Computed values

* V2TiTlF10 [No. 43]: PBE+U a-axis lattice constant 13.62 angstrom, b-axis length 16.54 angstrom, length of lattice vector c 7.734 angstrom
* Ti3NbSi4 [No. 47], +1.5% (001) biaxial strain: PBEsol a-axis lattice constant 3.602 angstrom, b-axis length 4.377 angstrom, length of lattice vector c 7.455 angstrom, mass density 4.929 g/cm^3, mean nearest-neighbour distance 2.583 angstrom, shortest bond length from Nb to its first coordination sphere 2.619 angstrom
* Pd4GeSi [P-6m2]: PBE a-axis lattice constant 4.253 angstrom, length of lattice vector c 5.704 angstrom, mass density 9.782 g/cm^3, mean nearest-neighbour distance 2.573 angstrom, shortest bond length from Si to its first coordination sphere 2.456 angstrom, longest Si–X distance (X = first-shell neighbor) 2.456 angstrom
* C14 Laves phase Fe2Ti, -1% (11-20) biaxial strain: PBEsol a-axis lattice constant 4.611 angstrom, length of lattice vector c 7.551 angstrom, mass density 7.548 g/cm^3, mean nearest-neighbour distance 2.407 angstrom, shortest bond length from Ti to its first coordination sphere 2.690 angstrom, longest Ti–X distance (X = first-shell neighbor) 2.858 angstrom [measured: unstrained Fe2Ti (MgZn2 type (C14), P63/mmc): a = 4.76, c = 7.831 Å (X-ray diffraction)]
* σ-AlTa2 [No. 136], external pressure of 10 GPa: r2SCAN a-axis lattice constant 9.747 angstrom, length of lattice vector c 5.108 angstrom, mass density 13.31 g/cm^3, mean nearest-neighbour distance 2.609 angstrom, shortest bond length from Al to its first coordination sphere 2.629 angstrom, longest Al–X distance (X = first-shell neighbor) 3.008 angstrom [measured: AlTa2 (Nb2Al type, P42/mnm) at ambient pressure: a = 9.828, c = 5.232 Å; AlTa2 (P42/mnm) at ambient pressure: density 12.774 g/cm³ (X-ray)]
* Cu3Ti4YO12 [No. 204]: PBE a-axis lattice constant 7.472 angstrom, mass density 5.278 g/cm^3, mean nearest-neighbour distance 2.013 angstrom, shortest bond length from Cu to its first coordination sphere 2.018 angstrom, longest Cu–X distance (X = first-shell neighbor) 2.018 angstrom
* Ga2TeSe [No. 156], external pressure of 2 GPa: PBE+D3(BJ) a-axis lattice constant 3.885 angstrom, length of lattice vector c 31.42 angstrom, mass density 5.597 g/cm^3, mean nearest-neighbour distance 2.493 angstrom, shortest bond length from Ga to its first coordination sphere 2.414 angstrom, longest Ga–X distance (X = first-shell neighbor) 2.621 angstrom
* HfZrO4 [No. 115], +1% (001) biaxial strain: PBEsol a-axis lattice constant 3.605 angstrom, length of lattice vector c 5.134 angstrom, mass density 8.306 g/cm^3, mean nearest-neighbour distance 2.077 angstrom, shortest bond length from O to its first coordination sphere 2.071 angstrom, longest O–X distance (X = first-shell neighbor) 2.082 angstrom